Simulation summary

When BaSrZr2O6 [P4/mmm] (+2% equibiaxial strain in (001), other strain components zero) is calculated with DFT (PBEsol) (remark: doubtful), the energy relative to the unstrained cell is 13.23 meV/atom. We ran rev-vdW-DF2 on WMoTe4 [P-3m1] (+1.5% biaxial strain in the (0001) plane, other dimensions held) (remark: doubtful) and found that its energy relative to the unstrained cell is 5.280 meV/atom. We ran PET-OMat-S (machine-learned potential) on WVC2 [Pmm2] (+3.6% shear deformation between [001] and [100]) and found that its energy relative to the unstrained cell is 6.978 meV/atom and its shear stress is 6.174 GPa. We ran PET-OMat-S+D3(BJ) (machine-learned potential) on RbBe2BO3F2 [R32] (-3.6% biaxial strain parallel to (0001)) and found that its energy relative to the unstrained cell is 27.56 meV/atom and its mean in-plane stress, positive in tension is -9.966 GPa. We ran PET-MAD-S 1.6 (machine-learned potential) on BaAl4 [I4/mmm] (+3% biaxial strain parallel to (001)) and found that its energy relative to the unstrained cell is 11.73 meV/atom and its mean in-plane stress, positive in tension is 2.581 GPa. We ran DFT (r2SCAN) on YSc5N6 [Pmmm] (+1.6% equibiaxial strain in (001), other strain components zero) and found that its energy relative to the unstrained cell is 8.775 meV/atom and its mean in-plane stress, positive in tension is 7.533 GPa. When FePtPdNi [P2/m] (ε_[100] = +1.5%, uniaxial) is calculated with PET-OMat-S (machine-learned potential), the energy relative to the unstrained cell is 2.502 meV/atom and the uniaxial stress, positive in tension is 4.068 GPa. When GaAlN2 [P3m1] (+0.5% biaxial strain parallel to (10-10)) is calculated with DFT-LDA, the energy relative to the unstrained cell is 0.699 meV/atom and the mean in-plane stress, positive in tension is 2.061 GPa. We ran MACE-MPA-0 (machine-learned potential) on Ti3W3Ir2 [Pmm2] (-2.4% biaxial strain parallel to (001)) and found that its energy relative to the unstrained cell is 29.17 meV/atom and its mean in-plane stress, positive in tension is -13.53 GPa. When Sr2PdO3 [Immm] (-1% uniaxial strain along [001]) is calculated with DFT (PBEsol), the energy relative to the unstrained cell is 1.219 meV/atom and the uniaxial stress, positive in tension is -2.513 GPa. When NiZnInSb [P3m1] (+0.5% biaxial strain in the (0001) plane) is calculated with SevenNet-l3i5 (machine-learned potential), the energy relative to the unstrained cell is 0.374 meV/atom and the mean in-plane stress, positive in tension is 0.595 GPa. We ran PET-OMAD-S (machine-learned potential) on PbBi [C2/m] (+0.8% biaxial strain parallel to (001)) (remark: doubtful: it relaxed to a cell whose proportions differ from the given one's by over 8%) and found that its energy relative to the unstrained cell is 0.731 meV/atom and its mean in-plane stress, positive in tension is 0.438 GPa. We ran PET-OMAD-S (machine-learned potential) on ZB InP (+1.2% shear deformation between [110] and [001]) and found that its energy relative to the unstrained cell is 0.525 meV/atom and its shear stress is 0.533 GPa. When 14H-SiC (ε = +1.6% along [1-100], all other strain components zero) is calculated with DFT (r2SCAN), the energy relative to the unstrained cell is 4.164 meV/atom and the uniaxial stress, positive in tension is 8.103 GPa. When Nb4S5Se3 [P3m1] (+3% biaxial strain parallel to (0001)) is calculated with r2SCAN+D3(BJ), the energy relative to the unstrained cell is 24.68 meV/atom and the mean in-plane stress, positive in tension is 6.168 GPa. When NaSrP [P-62m] (-0.5% biaxial strain in the (0001) plane) is calculated with DFT (PBE), the energy relative to the unstrained cell is 0.428 meV/atom and the mean in-plane stress, positive in tension is -0.416 GPa.